Simulation summary

CaInBr3 (space group Cmcm), (010) surface, 13.8 Å film by HSE06 -> ⟨dNN⟩ 2.943 Å, separation of the film's two opposite outermost atomic planes 13.12 Å, separation of the closest pair of atoms 2.864 Å
Ga4AlN2P3, (11-20) film, about 7 Å thick (on the ordered crystal's own axes), with Sb for the outermost P by GGA-PBEsol -> ⟨dNN⟩ 2.093 Å, thickness t measured between outermost atomic centres 7.223 Å, substituent–host NN distance in the slab 2.541 Å
lithium metasilicate (110) surface (space group Cmc21), 9.3 Å slab by r²SCAN -> ⟨dNN⟩ 1.695 Å, separation of the film's two opposite outermost atomic planes 9.254 Å, separation of the closest pair of atoms 1.566 Å
Mg5AgIn4 (space group P4/mmm), (110) surface, 9.2 Å film by r²SCAN -> ⟨dNN⟩ 3.026 Å, separation of the film's two opposite outermost atomic planes 7.272 Å, separation of the closest pair of atoms 2.760 Å
TiPdP (001) surface (space group Pnma), 14.6 Å slab by GGA-PBEsol -> ⟨dNN⟩ 2.430 Å, separation of the film's two opposite outermost atomic planes 13.08 Å, separation of the closest pair of atoms 2.346 Å
ZrSnSe4 (space group Pmn21), sheet, 2 layers by r2SCAN+D3(BJ) -> ⟨dNN⟩ 2.688 Å, thickness t measured between outermost atomic centres 9.431 Å, average spacing between neighboring layers 6.272 Å
SrAg2GaGe (space group I4mm), (100) surface, 6.7 Å film by GGA-PBEsol -> ⟨dNN⟩ 2.684 Å, separation of the film's two opposite outermost atomic planes 5.037 Å, separation of the closest pair of atoms 2.469 Å
Hf2Zr2CN (100) surface (space group Cmmm), 15.1 Å slab by r²SCAN -> ⟨dNN⟩ 2.242 Å, separation of the film's two opposite outermost atomic planes 14.18 Å, separation of the closest pair of atoms 2.176 Å
CsOsNO3 (010) surface (space group Pnma), 3.6 Å slab by HSE06 -> ⟨dNN⟩ 1.903 Å, separation of the film's two opposite outermost atomic planes 2.789 Å, separation of the closest pair of atoms 1.668 Å
MnFe2Ge, (110) film, about 8 Å thick, with Co for the outermost Fe by GGA-PBEsol -> ⟨dNN⟩ 2.375 Å, thickness t measured between outermost atomic centres 6.401 Å, substituent–host NN distance in the slab 2.334 Å
SrNiCu2 (space group R3m), (11-20) surface, 10.3 Å film by r²SCAN -> ⟨dNN⟩ 2.485 Å, separation of the film's two opposite outermost atomic planes 8.702 Å, separation of the closest pair of atoms 2.327 Å
SrIr2Ge2 (space group I4/mmm), (100) surface, 4.2 Å film by r²SCAN -> ⟨dNN⟩ 2.538 Å, separation of the film's two opposite outermost atomic planes 2.694 Å, separation of the closest pair of atoms 2.388 Å